{"compound": "Ta15CrC16", "space_group": "Im-3m, #229", "method": "r²SCAN", "ΔEf [eV/atom]": -0.6}
{"compound": "GeIrF8", "space_group": "P3_121, #152", "method": "r2SCAN+rVV10", "ΔEf [eV/atom]": -2.1}
{"compound": "V2NiH6", "space_group": "Cm", "system": "no spin", "method": "r²SCAN", "ΔEf [eV/atom]": -0.1}
{"compound": "Ti6CuGa", "space_group": "P4/mmm, #123", "method": "r²SCAN", "ΔEf [eV/atom]": -0.2}
{"compound": "DyAl2PBr6", "space_group": "Ccce, #68", "method": "r2SCAN+rVV10", "ΔEf [eV/atom]": -1.4}
{"compound": "RuTeS", "space_group": "Pmn2_1, #31", "method": "r2SCAN+rVV10", "ΔEf [eV/atom]": -0.5}
{"compound": "Fe3O4", "space_group": "R-3", "method": "r2SCAN+U", "ΔEf [eV/atom]": -1.6, "experiment": "Fe3O4 (Fd-3m): formation enthalpy = -1118.4 kJ/mol"}
{"compound": "bcc chromium", "method": "r²SCAN", "ΔEf [eV/atom]": 0.0}
{"compound": "RuPoBr6", "space_group": "P-1, #2", "method": "r2SCAN+rVV10", "ΔEf [eV/atom]": -0.4}
{"compound": "ZnRh2SiS6", "space_group": "P21", "method": "r2SCAN+rVV10", "ΔEf [eV/atom]": -0.7}
{"compound": "Mg3BiAs2P", "space_group": "P3m1, #156", "system": "no spin", "method": "r2SCAN+rVV10", "ΔEf [eV/atom]": -0.5}
{"compound": "Mn3PdF8", "space_group": "R-3", "method": "r2SCAN+U", "ΔEf [eV/atom]": -2.6}
{"compound": "Bi2GaSnTe6", "space_group": "P2_1/m, #11", "method": "r2SCAN+rVV10", "ΔEf [eV/atom]": -0.3}
{"compound": "manganese metagermanate", "space_group": "R3c, #161", "method": "r²SCAN", "ΔEf [eV/atom]": -1.8}
{"compound": "Mn2Co3Be20Al5", "space_group": "I-4m2, #119", "method": "r²SCAN", "ΔEf [eV/atom]": -0.3}
{"compound": "AlSbO3S", "space_group": "P21/c", "method": "r2SCAN+rVV10", "ΔEf [eV/atom]": -1.9}
{"compound": "GaHfN", "space_group": "P3m1, #156", "method": "r²SCAN", "ΔEf [eV/atom]": -1.2}
{"compound": "Ti2VO6", "space_group": "P2_1/c, #14", "method": "r2SCAN+U", "ΔEf [eV/atom]": -3.0}
{"compound": "SrAcFeTaO6", "space_group": "P1, #1", "method": "r2SCAN+U", "ΔEf [eV/atom]": -3.2}
{"compound": "Pb3O2", "space_group": "R-3m, #166", "method": "r2SCAN+rVV10", "ΔEf [eV/atom]": -0.7}
{"compound": "K2CoP", "space_group": "Amm2", "method": "GGA-PBEsol", "ΔEf [eV/atom]": -0.1}
{"compound": "Sc2Fe3Rh", "space_group": "R-3m, #166", "method": "r²SCAN", "ΔEf [eV/atom]": -0.4}
{"compound": "Ti3RuGa2Ge3", "space_group": "P1, #1", "method": "r²SCAN", "ΔEf [eV/atom]": -0.5}
{"compound": "CrMo2O6", "space_group": "P2_1/c, #14", "method": "r2SCAN+U", "ΔEf [eV/atom]": -2.1}